Simulation summary

* β-gallium oxide, germanium-for-gallium substitution neighboring an oxygen interstitial, net charge +1, Ga and O sites with coordination numbers 6 and 3 respectively, defect symmetry C1: PBEsol at r2SCAN's lattice O-O bond distance at the defect site 1.423 angstrom
* amorphous oxide of In and Zn in the atomic ratio 1:2, O atom (bonded to 2 In and 2 Zn; 2.73 Å from the defect) at an O vacancy with one H 2.5 Å away (charge -1; as H on metal; the missing O was bonded to 1 In and 3 Zn; the metals nearest to the vacant site are In at 1.6 Å, Zn at 1.8 Å, Zn at 1.8 Å, Zn at 2.1 Å and In at 3.4 Å): LAK on r2SCAN geometries (remark: such values missed their lab check; a learned potential made the glass; it may ionize in a larger cell; metals trap two of the electrons, and in HSE06 such forms are almost never as stable as charge +1) electric quadrupole coupling constant C_Q of the O-17 nucleus 1.80 MHz
* gas-phase conversion of WBr₅ to W(PH₂)Br₄ via protonolysis by PH₃ with release of HBr: PBE0-D3(BJ)//ωB97X-D3(BJ) (remark: the same calculation in ωB97M-V missed its lab check on activation energies; strong spin-orbit coupling is left out) enthalpy of activation at 298 K (doublet pathway, from separated reactants) 46.6 kJ/mol
* elementary step Al(C₂H₅)Cl* → Al(C₂H₅)* + Cl* on the Al/Cu-terminated η2-CuAl(001) surface, with cell axes ordered b < c < a: optB88-vdW//rev-vdW-DF2 (remark: the same calculation in rev-vdW-DF2 missed its lab check) activation barrier relative to the adsorbed reactant 0.54 eV